LDA predicts that AlGa<sub>2</sub>N<sub>3</sub> in Cmc2<sub>1</sub>, no. 36 (-2.4% (001) biaxial strain, out-of-plane dimension fixed) has a hole mass (harmonic mean over directions) of 0.615 m_e.
PBE gives BeMg<sub>2</sub>O<sub>3</sub> in Imm2, no. 44 (remark: doubtful) a hole mass (harmonic mean over directions) of 1.043 m_e.
PBE predicts that Hf<sub>2</sub>SSe<sub>3</sub> in C2, no. 5 has a hole mass (harmonic mean over directions) of 2.018 m_e.
PBE gives Zn2SSe in P-4m2 (+1.5% biaxial strain in the (001) plane) a hole mass (harmonic mean over directions) of 0.287 m_e, an energy relative to the unstrained cell of 2.140 meV/atom and a mean in-plane stress, positive in tension of 1.173 GPa.
LDA (VWN) predicts that cubic CsSnBr3 in Pm-3m has a hole mass (harmonic mean over directions) of 0.066 m_e.
PBE gives GaMgN<sub>4</sub>ScSn in Pm, no. 6 a hole mass (harmonic mean over directions) of 0.715 m_e.
WC predicts that AgORb in I4/mmm, no. 139 (remark: doubtful) has a hole mass (harmonic mean over directions) of 3.691 m_e.
PW91 predicts that GeO<sub>6</sub>Si<sub>2</sub> in C2, no. 5 (remark: doubtful) has a hole mass (harmonic mean over directions) of 3.382 m_e.
PBE gives BaO<sub>6</sub>PbSrZr in F-43m, no. 216 (remark: doubtful) a hole mass (harmonic mean over directions) of 1.279 m_e.
mBJ gives Cd<sub>3</sub>Mg<sub>4</sub>O<sub>7</sub> in Imm2, no. 44 ([010] axis strained uniaxially by -0.5%) a hole mass (harmonic mean over directions) of 1.787 m_e.
PBE+D3(BJ) predicts that Mo<sub>2</sub>SSe<sub>7</sub>W<sub>2</sub> in P3m1, no. 156 (-2.4% (0001) biaxial strain) (remark: doubtful) has a hole mass (harmonic mean over directions) of 0.737 m_e.
LDA gives MnSnCl6 in R3 (remark: doubtful) a hole mass (harmonic mean over directions) of 7.833 m_e.
SCAN predicts that O<sub>5</sub>SbTa in Amm2, no. 38 has a hole mass (harmonic mean over directions) of 1.810 m_e.
rev-vdW-DF2 gives a 2D slab of ordered GeS$_{0.25}$Se$_{0.25}$Te$_{0.5}$ (+1% biaxial strain in its plane) a hole mass (harmonic mean over directions) of 0.205 m_e, an energy relative to the unstrained cell of 1.352 meV/atom and a mean in-plane stress, positive in tension of 1.119 N/m.
PBE gives O<sub>7</sub>SiTiY<sub>2</sub> in Cm, no. 8 (remark: doubtful) a hole mass (harmonic mean over directions) of 3.605 m_e.
PBEsol gives MgO<sub>3</sub>Ti in P4mm, no. 99 (remark: doubtful) a hole mass (harmonic mean over directions) of 1.379 m_e.
r2SCAN predicts that La<sub>2</sub>LuO<sub>6</sub>Y in P3m1, no. 156 (-3% (0001) biaxial strain) (remark: doubtful) has a hole mass (harmonic mean over directions) of 1.987 m_e.
PBEsol predicts that ScNbO4 in P21 (remark: doubtful) has a hole mass (harmonic mean over directions) of 1.651 m_e.
PBE+D3 predicts that AlGa3O6 in R3 (+0.8% biaxial strain in the (10-10) plane) (remark: doubtful) has a hole mass (harmonic mean over directions) of 1.447 m_e.
PBEsol predicts that GaSeTeTl in P4/mbm, no. 127 has a hole mass (harmonic mean over directions) of 0.431 m_e and an energy relative to the Ima2 order of -4.872 meV/atom.
r2SCAN gives C<sub>2</sub>O<sub>6</sub>Sn in C222, no. 21 (remark: doubtful) a hole mass (harmonic mean over directions) of 1.868 m_e.
LDA predicts that Ba<sub>2</sub>Br<sub>2</sub>CsP in P-6m2, no. 187 (remark: doubtful) has a hole mass (harmonic mean over directions) of 2.250 m_e.
r2SCAN predicts that Al<sub>4</sub>AsP<sub>3</sub> in Cm, no. 8 ([010] axis strained uniaxially by -1.2%) has a hole mass (harmonic mean over directions) of 0.340 m_e, an energy relative to the unstrained cell of 1.289 meV/atom and a uniaxial stress, positive in tension of -1.636 GPa.
PBEsol predicts that CuLaOSe in P4/nmm, no. 129 (-0.5% (110) biaxial strain) has a hole mass (harmonic mean over directions) of 0.536 m_e, an energy relative to the unstrained cell of 0.445 meV/atom and a mean in-plane stress, positive in tension of -0.710 GPa. Experimentally, CuLaOSe (P4/nmm) has a hole mass of 1.6 m_e (film, 1.7e+21 carriers per cm³, Mg-doped, degenerate, Drude analysis with Hall data, free-carrier absorption).